Simulation summary

tetragonal NbRuPtZn (I-4m2, #119)
functional: r2SCAN
plasma frequency: 5.06 eV
rms Fermi velocity: 6.54 ×10⁵ m/s
resistivity times mean free path: 12.9 ×10⁻¹⁶ Ω m²
lowest plasma frequency: 3.07 eV
highest plasma frequency: 7.61 eV
resistivity times mean free path along best axis: 5.75 ×10⁻¹⁶ Ω m²

tetragonal CaFeCoGe2 (I-4m2, #119)
functional: r2SCAN
plasma frequency: 2.38 eV
rms Fermi velocity: 2.71 ×10⁵ m/s
resistivity times mean free path: 25.1 ×10⁻¹⁶ Ω m²
lowest plasma frequency: 1.15 eV
highest plasma frequency: 2.80 eV
resistivity times mean free path along best axis: 18.4 ×10⁻¹⁶ Ω m²

orthorhombic Ni5Rh6Ir (Cmmm, #65)
functional: r2SCAN
plasma frequency: 4.80 eV
rms Fermi velocity: 3.16 ×10⁵ m/s
resistivity times mean free path: 7.49 ×10⁻¹⁶ Ω m²
lowest plasma frequency: 4.52 eV
highest plasma frequency: 5.06 eV
resistivity times mean free path along best axis: 6.83 ×10⁻¹⁶ Ω m²

orthorhombic Y3Mg2Ir3Zn (Amm2, #38)
functional: r2SCAN
plasma frequency: 3.28 eV
rms Fermi velocity: 4.32 ×10⁵ m/s
resistivity times mean free path: 21.7 ×10⁻¹⁶ Ω m²
lowest plasma frequency: 3.12 eV
highest plasma frequency: 3.37 eV
resistivity times mean free path along best axis: 20.2 ×10⁻¹⁶ Ω m²

monoclinic Sr8P2N3 (C2/m, #12)
functional: r2SCAN+rVV10
plasma frequency: 0.92 eV
rms Fermi velocity: 2.94 ×10⁵ m/s
resistivity times mean free path: 208 ×10⁻¹⁶ Ω m²
lowest plasma frequency: 0.76 eV
highest plasma frequency: 1.07 eV
resistivity times mean free path along best axis: 127 ×10⁻¹⁶ Ω m²

hexagonal La6RhSn2 (P-62m, #189)
functional: r2SCAN
plasma frequency: 1.29 eV
rms Fermi velocity: 1.44 ×10⁵ m/s
resistivity times mean free path: 48.0 ×10⁻¹⁶ Ω m²
lowest plasma frequency: 1.19 eV
highest plasma frequency: 1.46 eV
resistivity times mean free path along best axis: 37.2 ×10⁻¹⁶ Ω m²

orthorhombic Y3Cu2Zn9 (Immm, #71)
functional: r2SCAN
plasma frequency: 3.92 eV
rms Fermi velocity: 4.53 ×10⁵ m/s
resistivity times mean free path: 16.3 ×10⁻¹⁶ Ω m²
lowest plasma frequency: 3.54 eV
highest plasma frequency: 4.51 eV
resistivity times mean free path along best axis: 13.5 ×10⁻¹⁶ Ω m²

HfMnZn4 (F-43m)
functional: r2SCAN
plasma frequency: 2.24 eV
rms Fermi velocity: 2.84 ×10⁵ m/s
resistivity times mean free path: 30.7 ×10⁻¹⁶ Ω m²